With GGA-PBEsol, we obtain for ordered Si0.5Ge0.5 [R3m] a lowest ω_opt(Γ) (< 0 if imaginary) of 44.68 cm⁻¹, a directionally averaged lattice thermal conductivity κ_L at 300 K of 79.87 W m⁻¹ K⁻¹, a lattice thermal conductivity κ_⊥ (normal to c) at 300 K of 88.20 W m⁻¹ K⁻¹, a c-axis lattice thermal conductivity at 300 K of 63.20 W m⁻¹ K⁻¹ and a direction-averaged lattice contribution to the thermal conductivity at 300 K with every element isotopically pure of 103.8 W m⁻¹ K⁻¹.
With GGA-PBEsol, we obtain for Y2BiO2 [I4/mmm] a lowest ω_opt(Γ) (< 0 if imaginary) of 61.97 cm⁻¹.
Calculations on TaB [Cmcm] with r2SCAN meta-GGA yield a lowest ω_opt(Γ) (< 0 if imaginary) of 169.1 cm⁻¹, an EPC constant λ of 0.254 and a 300 K electron mean free path of 17.48 nm.
Calculations on Sn2Ge4SiC [Fmm2] (+2.4% uniaxial strain along [001], other dimensions held) with HSE06 hybrid DFT yield a lowest ω_opt(Γ) (< 0 if imaginary) of 84.96 cm⁻¹.
Calculations on Hg4ZnSeTe4 [R3m] with GGA-PBEsol yield a lowest ω_opt(Γ) (< 0 if imaginary) of 16.56 cm⁻¹.
Calculations on In2AlSb3 [P3m1] with GGA-PBEsol yield a lowest ω_opt(Γ) (< 0 if imaginary) of 30.08 cm⁻¹, a directionally averaged lattice thermal conductivity κ_L at 300 K of 10.60 W m⁻¹ K⁻¹, a lattice thermal conductivity κ_⊥ (normal to c) at 300 K of 11.24 W m⁻¹ K⁻¹, a c-axis lattice thermal conductivity at 300 K of 9.302 W m⁻¹ K⁻¹ and a direction-averaged lattice contribution to the thermal conductivity at 300 K with every element isotopically pure of 10.67 W m⁻¹ K⁻¹.
Calculations on Mg2YZn3 [P4/mmm] with PET-MAD-S 1.6 (machine-learned potential) yield a lowest ω_opt(Γ) (< 0 if imaginary) of 91.47 cm⁻¹.
Calculations on BaGe2 [P-3m1] with GGA-PBEsol yield a lowest ω_opt(Γ) (< 0 if imaginary) of 104.1 cm⁻¹.
With GGA-PBEsol, we obtain for Cd2Sn2AsSb3 [C2] a lowest ω_opt(Γ) (< 0 if imaginary) of 32.13 cm⁻¹.
With r2SCAN meta-GGA, we obtain for CoNi2Ga [P4/mmm] (-3% uniaxial strain along [001], other dimensions held) a lowest ω_opt(Γ) (< 0 if imaginary) of 190.1 cm⁻¹.
With PET-OMat-S+D3(BJ) (machine-learned potential), we obtain for Cd6TeS5 [Cm] a lowest ω_opt(Γ) (< 0 if imaginary) of 37.75 cm⁻¹.
Calculations on zircon (ZrSiO4) (+1.5% biaxial strain in the (110) plane) with GGA-PBEsol yield a lowest ω_opt(Γ) (< 0 if imaginary) of 137.8 cm⁻¹, an average high-frequency dielectric constant of 4.224 and a long-wavelength index of refraction (isotropic average) of 2.055. Experiment gives unstrained ZrSiO4 (zircon, I41/amd) an electronic permittivity of 3.84 (at optical frequencies, approximate) and a refractive index of 1.95 (at 589 nm).
Calculations on LaNiPdAs2 [I-4m2] (+1.5% biaxial strain in the (110) plane) with r2SCAN meta-GGA yield a lowest ω_opt(Γ) (< 0 if imaginary) of -43.92 cm⁻¹.
Calculations on CsRbF2 [P4/mmm] with GGA-PBEsol yield a lowest ω_opt(Γ) (< 0 if imaginary) of 15.74 cm⁻¹, an average high-frequency dielectric constant of 2.571, a long-wavelength index of refraction (isotropic average) of 1.603 and a birefringence (n_e − n_o) of -0.013.
With SevenNet-l3i5 (machine-learned potential), we obtain for CdPbF6 [R-3] (on the lattice of CdRhF6) a lowest ω_opt(Γ) (< 0 if imaginary) of 80.39 cm⁻¹.
Calculations on V3In [Cmmm] with HSE06 hybrid DFT yield a lowest ω_opt(Γ) (< 0 if imaginary) of 56.11 cm⁻¹.
Calculations on NaLiAl2Se4 [I-4] with r2SCAN meta-GGA yield a lowest ω_opt(Γ) (< 0 if imaginary) of 68.85 cm⁻¹, an average high-frequency dielectric constant of 4.391, a long-wavelength index of refraction (isotropic average) of 2.096 and a birefringence (n_e − n_o) of 0.023.
Calculations on MgTiIrGa [F-43m] with DFT-LDA yield a lowest ω_opt(Γ) (< 0 if imaginary) of 160.5 cm⁻¹.
With MACE-MPA-0 (machine-learned potential), we obtain for Zr2Ag3 [P4/nmm] a lowest ω_opt(Γ) (< 0 if imaginary) of 51.79 cm⁻¹.
Calculations on Mg2STe [R3m] with GGA-PBEsol yield a lowest ω_opt(Γ) (< 0 if imaginary) of 26.45 cm⁻¹, an average high-frequency dielectric constant of 5.071, a long-wavelength index of refraction (isotropic average) of 2.252 and a birefringence (n_e − n_o) of -0.024.
Calculations on CaMgSe2 [P4/mmm] with PET-MAD-S 1.6 (machine-learned potential) yield a lowest ω_opt(Γ) (< 0 if imaginary) of 77.18 cm⁻¹.
With r2SCAN meta-GGA, we obtain for BaSe2S [P-421m] (-3% uniaxial strain along [100], other dimensions held) a lowest ω_opt(Γ) (< 0 if imaginary) of 67.62 cm⁻¹.
Calculations on Cd5SSe3Te [R3m] (-2.4% uniaxial strain along [11-20]) with GGA-PBEsol yield a lowest ω_opt(Γ) (< 0 if imaginary) of 20.67 cm⁻¹.
With r2SCAN meta-GGA, we obtain for Ba3N2 [R-3c] a lowest ω_opt(Γ) (< 0 if imaginary) of 58.54 cm⁻¹.
With GGA-PBEsol, we obtain for Na2Mg2Si2O7 [P-31m] (remark: doubtful: two programs disagree under PBEsol) a lowest ω_opt(Γ) (< 0 if imaginary) of 17.94 cm⁻¹.
With PET-OMAD-S (machine-learned potential), we obtain for AgHfZn4 [P6/mmm] a lowest ω_opt(Γ) (< 0 if imaginary) of 67.28 cm⁻¹.
Calculations on Sr2InBiO6 [C2/m] with GGA-PBEsol yield a lowest ω_opt(Γ) (< 0 if imaginary) of 23.75 cm⁻¹.
With GGA-PBEsol, we obtain for Cu4Si [I4/m] (+2.25% uniaxial strain along [001]) a lowest ω_opt(Γ) (< 0 if imaginary) of 132.7 cm⁻¹.
Calculations on YTiPtPd [F-43m] with MACE-MPA-0 (machine-learned potential) yield a lowest ω_opt(Γ) (< 0 if imaginary) of 39.85 cm⁻¹.
With GGA-PBEsol, we obtain for Rb3ClBr2 [P-3m1] (at 0.5 GPa) a lowest ω_opt(Γ) (< 0 if imaginary) of 50.75 cm⁻¹, an average high-frequency dielectric constant of 2.570, a long-wavelength index of refraction (isotropic average) of 1.603 and a birefringence (n_e − n_o) of -0.001.
With GAM, we obtain for TiCuAl2 [I-4m2] a lowest ω_opt(Γ) (< 0 if imaginary) of 198.9 cm⁻¹.
Calculations on NiCu3Al2 [P-3m1] with GGA-PBEsol yield a lowest ω_opt(Γ) (< 0 if imaginary) of 72.87 cm⁻¹.